Computed values

Calculations on a free-standing (-111) slab of monoclinic (P21/c) ZrO₂ with 6 cation layers (with 2 H2O taken up on each face, doped with 1 Si for Zr per 44 Å² cell, dopants in the second cation layer) with r²SCAN+rVV10 (remark: not checked against measurements) yield a Si substitution energy referenced to α-cristobalite (taken up) and monoclinic ZrO₂ (given off) of 1.565 eV per Si. Calculations on a free-standing (-111) slab of monoclinic (P21/c) HfO₂ with 6 cation layers (with 2 H2O taken up on each face, doped with 1 Si for Hf per 44 Å² cell, dopants in the second cation layer) with r²SCAN on r²SCAN+rVV10 geometries (remark: not checked against measurements) yield a Si substitution energy referenced to α-cristobalite (taken up) and monoclinic HfO₂ (given off) of 1.928 eV per Si. With one-shot HSE06 on r²SCAN+rVV10 orbitals and geometries, we obtain for a free-standing (001) film of 6 cation layers cut from monoclinic (P21/c) Hf0.5Zr0.5O2 (Hf and Zr in alternate planes, 2×1 cell, bare, doped with 1 Si for Hf per 53 Å² cell, dopants in the second cation layer at the face with the lower vacuum level before doping) (remark: not checked against measurements) a Si substitution energy referenced to α-cristobalite (taken up) and monoclinic HfO₂ (given off) of 1.454 eV per Si.